DFT results

optPBE-vdW predicts that LiBSiO$_{4}$ (space group I$\bar{4}$) has an E$_{form}$ of -2.74 eV atom⁻¹.
r²SCAN gives ZrTi$_{3}$Ta$_{4}$Si$_{4}$ (space group Amm2) an E$_{form}$ of -0.60 eV atom⁻¹.
r2SCAN+SOC predicts that Hf2Ti4CN3 (space group C2) has an E$_{form}$ of -1.51 eV atom⁻¹.
MACE-MPA-0 (machine-learned potential) predicts that NbRhCo$_{4}$ (space group F$\bar{4}$3m) has an E$_{form}$ of -0.16 eV atom⁻¹.
mBEEF gives ScGa$_{2}$AlN$_{4}$ (space group Amm2) an E$_{form}$ of -1.06 eV atom⁻¹.
optPBE-vdW predicts that BaMgIn$_{2}$ (space group Fm$\bar{3}$m) has an E$_{form}$ of -0.30 eV atom⁻¹.
GAM gives Y$_{2}$Se$_{2}$Te (space group Immm) an E$_{form}$ of -1.29 eV atom⁻¹.
PET-OMAD-S (machine-learned potential) gives InBNP (space group P3m1) an E$_{form}$ of -0.20 eV atom⁻¹.